Calculated properties

Cu₄TiS₄ (I-42m, #121)
functional: DFT (r2SCAN)
stiffness coefficient c11: 137 GPa
stiffness coefficient c12: 56.2 GPa
stiffness coefficient c13: 63.2 GPa
stiffness coefficient c33: 117 GPa
stiffness coefficient c44: 40.4 GPa
stiffness coefficient c66: 52.1 GPa

AgAlTeS (Cc, #9)
functional: r2SCAN+rVV10 and r2SCAN
stiffness coefficient c11: 84.8 GPa
stiffness coefficient c12: 39.5 GPa
stiffness coefficient c13: 51.3 GPa
stiffness coefficient c22: 87.5 GPa
stiffness coefficient c23: 53.3 GPa
stiffness coefficient c33: 70.4 GPa

Ca₄TbO(BO₃)₃ (Cm, #8)
functional: DFT (r2SCAN)
stiffness coefficient c44: 28.4 GPa
stiffness coefficient c55: 46.5 GPa
stiffness coefficient c66: 54.5 GPa
stiffness coefficient c15: 4.5 GPa
stiffness coefficient c25: 0.4 GPa
stiffness coefficient c35: 4.6 GPa

CuAlGeS₄ (I-4, #82)
functional: DFT (r2SCAN)
stiffness coefficient c16: -0.5 GPa

MnTiSnO₆ (P4₂nm, #102)
functional: r2SCAN+U and HSE06
stiffness coefficient c11: 288 GPa
stiffness coefficient c12: 198 GPa
stiffness coefficient c13: 157 GPa
stiffness coefficient c33: 461 GPa
stiffness coefficient c44: 121 GPa
stiffness coefficient c66: 223 GPa

AgAlP₂S₆ (Fdd2, #43)
functional: DFT (r2SCAN)
stiffness coefficient c11: 25.2 GPa
stiffness coefficient c12: 21.7 GPa
stiffness coefficient c13: 14.4 GPa
stiffness coefficient c22: 39.6 GPa
stiffness coefficient c23: 25.6 GPa
stiffness coefficient c33: 97.1 GPa

YAl2N3 (Cmc21)
functional: DFT (r2SCAN)
stiffness coefficient c11: 285 GPa
stiffness coefficient c12: 142 GPa
stiffness coefficient c13: 106 GPa
stiffness coefficient c22: 273 GPa
stiffness coefficient c23: 118 GPa
stiffness coefficient c33: 297 GPa

TeO₂ (Ima2, #46)
functional: DFT (r2SCAN)
stiffness coefficient c44: 28.5 GPa
stiffness coefficient c55: 8.9 GPa
stiffness coefficient c66: 15.7 GPa

Sr₃Co₂NbO₉ (C2, #5)
functional: r2SCAN+U and HSE06
stiffness coefficient c46: -19.7 GPa

CsNbB₂O₆ (Pmn2₁, #31)
functional: DFT (r2SCAN)
stiffness coefficient c44: 7.1 GPa
stiffness coefficient c55: 86.8 GPa
stiffness coefficient c66: 10.0 GPa

SrZnB₂O₅ (C2, #5)
functional: DFT (r2SCAN)
stiffness coefficient c44: 14.4 GPa
stiffness coefficient c55: 40.6 GPa
stiffness coefficient c66: 40.7 GPa
stiffness coefficient c15: -25.7 GPa
stiffness coefficient c25: 11.2 GPa
stiffness coefficient c35: 9.2 GPa

Sr3CaCu2O6 (Cm)
functional: r2SCAN and HSE06
stiffness coefficient c11: 220 GPa
stiffness coefficient c12: 92.1 GPa
stiffness coefficient c13: 61.6 GPa
stiffness coefficient c22: 226 GPa
stiffness coefficient c23: 53.3 GPa
stiffness coefficient c33: 168 GPa

CdBeTe₂ (Pmn2₁, #31)
functional: r2SCAN+rVV10 and r2SCAN
stiffness coefficient c44: 30.9 GPa
stiffness coefficient c55: 30.4 GPa
stiffness coefficient c66: 14.5 GPa

Mg₂CdSeS₂ (Cmc2₁, #36)
functional: r2SCAN+rVV10 and r2SCAN
stiffness coefficient c44: 16.0 GPa
stiffness coefficient c55: 15.9 GPa
stiffness coefficient c66: 17.3 GPa

Ni3Cr2O8 (C2221)
functional: PBEsol+U
stiffness coefficient c11: 208 GPa
stiffness coefficient c12: 88.1 GPa
stiffness coefficient c13: 92.8 GPa
stiffness coefficient c22: 228 GPa
stiffness coefficient c23: 93.0 GPa
stiffness coefficient c33: 213 GPa

KNiIO6 (P312)
functional: DFT (r2SCAN)
stiffness coefficient c11: 191 GPa
stiffness coefficient c12: 73.0 GPa
stiffness coefficient c13: 22.7 GPa
stiffness coefficient c33: 59.3 GPa
stiffness coefficient c44: 17.0 GPa
stiffness coefficient c15: -6.5 GPa

K₃La(AsO₄)₂ (P2₁, #4)
functional: DFT (r2SCAN)
stiffness coefficient c44: 23.8 GPa
stiffness coefficient c55: 23.2 GPa
stiffness coefficient c66: 18.0 GPa
stiffness coefficient c15: 4.8 GPa
stiffness coefficient c25: 2.0 GPa
stiffness coefficient c35: 1.9 GPa

ZnCoFe₄O₈ (F-43m, #216)
functional: r2SCAN+U and HSE06
stiffness coefficient c11: 252 GPa
stiffness coefficient c12: 151 GPa
stiffness coefficient c44: 94.7 GPa

BaSiO3 (P212121)
functional: DFT (r2SCAN)
stiffness coefficient c44: 20.0 GPa
stiffness coefficient c55: 29.8 GPa
stiffness coefficient c66: 47.5 GPa

ZnGeTeO₆ (P312, #149)
functional: DFT (r2SCAN)
stiffness coefficient c11: 335 GPa
stiffness coefficient c12: 156 GPa
stiffness coefficient c13: 74.7 GPa
stiffness coefficient c33: 192 GPa
stiffness coefficient c44: 44.1 GPa
stiffness coefficient c15: 12.4 GPa

La₂Zr₂O₇ (Cmc2₁, #36)
functional: DFT (r2SCAN)
stiffness coefficient c44: 18.2 GPa
stiffness coefficient c55: 87.1 GPa
stiffness coefficient c66: 72.8 GPa

NH4NaMnP2O7·3H2O (Cc)
functional: r2SCAN+U and HSE06
stiffness coefficient c46: 2.8 GPa

SrZnO₂ (Pna2₁, #33)
functional: DFT (r2SCAN)
stiffness coefficient c44: 31.4 GPa
stiffness coefficient c55: 20.8 GPa
stiffness coefficient c66: 16.7 GPa

Er₃GaS₆ (Cmc2₁, #36)
functional: DFT (r2SCAN)
stiffness coefficient c44: 26.8 GPa
stiffness coefficient c55: 29.2 GPa
stiffness coefficient c66: 25.9 GPa

Na₂Ga₂GeSe₆ (Fdd2, #43)
functional: r2SCAN+rVV10 and r2SCAN
stiffness coefficient c44: 2.9 GPa
stiffness coefficient c55: 14.8 GPa
stiffness coefficient c66: 10.8 GPa

Ca4EuO(BO3)3 (Cm)
functional: r2SCAN and HSE06
stiffness coefficient c11: 168 GPa
stiffness coefficient c12: 67.9 GPa
stiffness coefficient c13: 83.3 GPa
stiffness coefficient c22: 172 GPa
stiffness coefficient c23: 67.8 GPa
stiffness coefficient c33: 166 GPa

Mn6OF11 (Cm)
functional: r2SCAN+U and HSE06
stiffness coefficient c46: 8.1 GPa

BaB₄S₇ (Pmn2₁, #31)
functional: DFT (r2SCAN)
stiffness coefficient c44: 44.6 GPa
stiffness coefficient c55: 59.6 GPa
stiffness coefficient c66: 60.8 GPa

Pb₃Zr₂TiO₉ (Cm, #8)
functional: DFT (r2SCAN)
stiffness coefficient c11: 158 GPa
stiffness coefficient c12: 63.5 GPa
stiffness coefficient c13: 101 GPa
stiffness coefficient c22: 229 GPa
stiffness coefficient c23: 98.1 GPa
stiffness coefficient c33: 207 GPa

Na₃VO₄·3H₂O (R3, #146)
functional: DFT (r2SCAN)
stiffness coefficient c15: 8.0 GPa

AgInGeS4 (I-4)
functional: r2SCAN+rVV10 and r2SCAN
stiffness coefficient c11: 50.4 GPa
stiffness coefficient c12: 21.8 GPa
stiffness coefficient c13: 34.6 GPa
stiffness coefficient c33: 49.0 GPa
stiffness coefficient c44: 21.0 GPa
stiffness coefficient c66: 15.2 GPa

PtSnS (Pca2₁, #29)
functional: DFT (r2SCAN)
stiffness coefficient c44: 57.3 GPa
stiffness coefficient c55: 55.8 GPa
stiffness coefficient c66: 58.4 GPa